According to r²SCAN+rVV10//rev-vdW-DF2, the elementary step CH3CCH* → CH3CC* + H* on β-Mo2N(001) (Mo/N termination) (remark: not checked against measurements) has a reaction energy relative to isolated adsorbed species, without coadsorbate interactions of 0.01 eV.
At the RPBE//PBE0-D3(BJ) level, the gas-phase reaction Si(CH3)3(N(C(CH3)(NCH(CH3)2))(CH(CH3)2)) → CH3CH(CH3)NC(CH3)NC(CH3)CH3 + SiH(CH3)3 (remark: the same calculation in ωB97M-V missed its lab check on main-group barriers) shows a ΔH‡(298 K), single step of 200.8 kJ mol⁻¹.
At the DFT (r2SCAN) level, an O vacancy with added 2 H near the interface of amorphous Al2O3 on bixbyite In2O3(001) (1.9 Å into the amorphous Al2O3 from interface 1) (remark: one site in one model; includes a wider rearrangement of the stack; a lower structure may be missing; the passivant doesn't stay bonded at the defect; not checked against measurements) shows a binding energy (positive if bound) relative to 2 separate atoms of interstitial H 4.9 Å into the amorphous Al2O3 (Fermi level at the VBM of bixbyite In2O3) of -0.46 eV, a binding energy (positive if bound) relative to 2 separate atoms of interstitial H 4.9 Å into the amorphous Al2O3 (Fermi level at mid-gap of bixbyite In2O3) of -0.46 eV and a binding energy (positive if bound) relative to 2 separate atoms of interstitial H 4.9 Å into the amorphous Al2O3 (Fermi level at the CBM of bixbyite In2O3) of -0.46 eV.
At the DD-PBE0 on HSE06 geometries level, Mn on Si's site in diamond cubic Si (space group Fd-3m) (charge 0, spin 3/2, about C3v symmetry, nucleus: Mn with 4 Si at 2.42 to 2.48 Å, part of the defect and with the most spin) (remark: transition-metal guests' couplings missed their lab check; may be spin-contaminated; the orbital term is left out, and may be large) shows a ⁵⁵Mn isotropic hyperfine coupling constant of -35.2 MHz and an A_aniso(⁵⁵Mn) (A∥ = A_iso + 2A_aniso) of 14.8 MHz.
According to DFT (r2SCAN), Y-doped wurtzite GaN with Y on 16.7% of cation sites (stress-free, Ga40Y8N48 SQS supercell, one configuration, monodomain) (remark: not checked against measurements) has a piezoelectric coefficient e33 of 1.29 C/m², a piezoelectric coefficient e31 of -0.55 C/m², a piezoelectric coefficient e15 of -0.33 C/m² and an effective piezoelectric stress coefficient e31,f of a clamped film of -1.06 C/m².
According to DD-PBE0, a single H substituting for one O in amorphous In–Zn oxide of composition In:Zn = 5:1 (n-type limit (EF at the CBM), references ½O2 and ½H2) (remark: a learned potential made the glass; not checked against measurements) has a root-mean-square deviation of the formation energy from its site average, charge +1 of 0.31 eV.
At the B2GP-PLYP-D3(BJ)//ωB97X-D3(BJ) level, the gas-phase dissociative electron attachment e⁻ + SiMe2(CF3) → SiMe2 + CF3⁻ (remark: not checked against measurements) shows a 0 K thermochemical limit for the reaction of 1.04 eV.
According to HSE06-D3(BJ)//r²SCAN+rVV10, the reaction [C2H3O2]* + HfCl4 → Cl* + [C2H3O2]HfCl3* at a full inhibitor layer of acetic acid (bound by AcOH + OH* → C2H3O2* + H2O; 4.1 per nm²) on amorphous MoO3 with 4.1 OH per nm² (a model of molybdenum's native oxide) (1.46 nm² cell) (remark: not checked against measurements; a lower path may exist; a structure isn't fully relaxed; from a constrained structure, not a true saddle; one patch of a glass that a learned potential made; other bonds change too; the reference layer relaxed to a lower form) has a ΔE‡ relative to the separated reactants of -0.41 eV and a ΔE‡ (from the adsorbed state) of 0.64 eV.
At the DD-PBE0 on HSE06 geometries level, a substitutional Cu atom in cubic diamond (carbon) (charge 0, spin 3/2, about Td symmetry, nucleus: C with 4 C at 1.54 to 1.55 Å, 2.96 Å from the atom with the most spin, mean of 12 alike) shows an isotropic ¹³C hyperfine coupling constant of 2.20 MHz, an anisotropic ¹³C HFC A_aniso (A∥ = A_iso + 2A_aniso) of -0.39 MHz and an atomic spin population (Voronoi partitioning) of 0.011 electrons.
According to PBEsol ΔSCF on r²SCAN geometries, a vacant N site complexed with antisite O on the N sublattice in disilicon dinitride oxide (Si2N2O) (space group Cmc21) (charge -2, atom: Si with 1 O at 1.67 Å, 2 N at 1.75 to 1.81 Å and 1 Si at 2.36 Å, 2.7 Å from the defect) (remark: such values missed their lab check; the frozen core may make Si's shifts 10 to 20% too large) has a change in silicon 2p binding energy from its perfect-crystal value of -2.81 eV.
At the PBE0-D3(BJ)//ωB97X-D3(BJ) level, the reaction MnCl(CO)2(g) + e⁻ → MnCl(CO)⁻(g) + CO⁺(g) + e⁻ (remark: not checked against measurements) shows a 0 K thermochemical limit for the reaction of 13.48 eV.
According to ωB97M-V/C-PCM//B3LYP-D4, Si(OSiH3)3-GeH3 + OH⁻(aq) (Si–Ge cleavage, cluster model of SiGe under native oxide) (3 added explicit waters, c(etchant) = 1 mol/L, along the associative path) (remark: this method missed its lab check; the change with temperature is unreliable; ωB97M-V's barriers for Ge and SiGe are far above those from measured etch rates) has a log10 of the per-bond transition state theory rate in s⁻¹ at 80 °C in 1 M etchant of 4.8.
At the r²SCAN-D4//PBE0-D3(BJ) level, the gas-phase reaction Cr(acnac)3 → Cr(acnac)2 + acnac (acnac: 4-methylamino-3-penten-2-onato) (remark: not checked against measurements) shows a bond dissociation enthalpy (BDE) at 298 K of 328.9 kJ mol⁻¹.
At the DFT-LDA level, wurtzite-phase Al0.67Sc0.33N in which 2.08% of the anions are replaced by carbon and 2.08% by oxygen (no applied stress, one SQS realization with cell contents Al32Sc16CN46O) shows a low-frequency dielectric constant for E ⊥ c, clamped cell of 9.87 and an ε33^S (static) of 14.40.
At the scalar-relativistic LDA level, a neutral H atom interacting with a neutral Sr atom in vacuum (lowest electronic state found, relative to the separated-atom limit) (remark: not checked against measurements) shows an interaction energy at a separation of 0.6 Å of 65.03 eV, an interaction energy at a separation of 0.7 Å of 40.46 eV, an interaction energy at a separation of 0.8 Å of 26.15 eV, an interaction energy at a separation of 0.9 Å of 17.17 eV, an interaction energy at a separation of 1 Å of 11.29 eV and an interaction energy at a separation of 1.1 Å of 7.318 eV.
According to DFT (PBEsol), an isolated Rh adatom at an Bi-alloyed A-type step edge on Rh(111) (Bi in alternate edge sites) (remark: the adatom is metastable, as it's lower once it enters or rearranges the surface; the added element's arrangement is assumed) has an energy change for attachment to the step from the lower terrace, relative to the terrace site of -1.059 eV.
At the LAK on r²SCAN geometries level, an O atom (neighbours Ga at 1.83 Å (which has 3 O), In at 2.13 Å (5 O), In at 2.15 Å (6 O); 2.91 Å from the defect) at an O vacancy (charge +1; the missing O was bonded to 2 Ga and 1 Zn; nearest metals Ga at 1.7 Å, Ga at 1.9 Å, Zn at 2.3 Å, Ga at 3.6 Å and In at 3.8 Å) in low-density a-InGaZnO4 (ρ = 4.75 g/cm³) (remark: a learned potential made the glass; this form is never the stable one in HSE06) shows a l = 0 component of the spin population in the atom's PAW augmentation sphere of 0.004 electrons and a p-orbital spin population in the atom's PAW sphere of 0.062 electrons.
According to transition-state theory on HSE06-D3(BJ)//r²SCAN+rVV10, the reaction [C5H13O2Si]* + Ru(chd)(CO)3 → [C5H13O2Si]Ru(chd)(CO)2* + CO (Ru(chd)(CO)3 = tricarbonyl(1,3-cyclohexadiene)ruthenium) at a full inhibitor layer of trimethoxy(propyl)silane (bound by Si(nPr)(OMe)3 + H* → SiC5H13O2* + CH4O; 2.8 per nm²) on amorphous SiO2 surface bearing 4.1 OH groups per nm² (1.45 nm² supercell, gas pressure 10 Pa) (remark: not checked against measurements; an unconfirmed saddle; one patch of a glass that a learned potential made; the slab has a lower form; with estimated vibrations) has an activation energy for reaction out of the adsorbed state from the Arrhenius equation at 250 °C of 2.03 eV, a log10 of the forward rate constant from the adsorbed state (s⁻¹) at 250 °C of -5.6, a base-10 logarithm of the reverse rate coefficient in s⁻¹ at 250 °C of 7.9 and a log10 of the fraction of impinging molecules that react at 250 °C of -19.0.
According to r²SCAN with HSE06 band edges, In on Si's site in Si2CN4 (space group Aea2) (with chemical potentials relative to the elements of -0.23 eV for In and -2.98 eV for Si) (remark: the host itself is unstable; the chemical potentials are unsure; not converged with the cell's size; an unsure finite-size correction; not checked against measurements) has a defect formation energy at the valence band maximum (q = -3) of 14.08 eV.
According to ωB97M-V//ωB97X-D3(BJ), gaseous HfPh(OMe)3 (name: trimethoxo(phenyl)hafnium) (remark: not checked against measurements; the ion is at best metastable) has an EA (adiabatic) of -0.46 eV and an anion vertical detachment energy of 0.71 eV.
According to r²SCAN molecular dynamics, the recoil ejection of N from the surface of rearranged form of bare β-Si3N4(0001) (single recoil event of 11.79 eV, N knocked outward at 0° to the surface normal, starting 0.46 Å below the highest atom, 3 N-Si bonds to the substrate, 1.50 nm² supercell at 0 K) has a force pulling the N atom back toward the surface at 4.33 fs of 5.56 eV/Å, a force pulling the N atom back toward the surface at 9.3 fs of 6.90 eV/Å, a force pulling the N atom back toward the surface at 14.44 fs of 5.01 eV/Å, a force pulling the N atom back toward the surface at 22.12 fs of 2.74 eV/Å, a force pulling the N atom back toward the surface at 33.04 fs of 1.69 eV/Å and a force pulling the N atom back toward the surface at 48.13 fs of 0.73 eV/Å.
At the PBE0-D3(BJ) level, the gas-phase reaction Ga(NEtMe)3 → Ga(NEtMe)2 + NEtMe shows a reactant Ga-N distance to the leaving group of 1.830 Å, a total Wiberg-Mayer bond order to the leaving ligand of 0.90, a compliance-based force constant of the bond that breaks of 321 N/m, a net charge on the dissociating ligand in the undissociated reactant from Bader analysis of -0.56 e and an electronic bond dissociation energy without fragment relaxation of 310 kJ mol⁻¹.
At the hybrid DFT (HSE06) level, W on Sn's site in rutile SnO2 (space group P42/mnm) shows a nearest-neighbour W–O distance, charge state +2 of 1.91 Å, a displacement of W from the lattice site in charge state +2 of 0.00 Å, a nearest-neighbour W–O distance, charge state +1 of 1.95 Å and a displacement of W from the lattice site in charge state +1 of 0.01 Å.
According to optB88-vdW//rev-vdW-DF2, the reaction Al(C2H5)3* + TiCpCl3* → Al(C2H5)3Cl* + TiCpCl2* on Al-terminated γ-TiAl(110) (remark: this method puts whole depositions too far uphill) has a reaction energy relative to isolated adsorbed species, without coadsorbate interactions of -0.87 eV.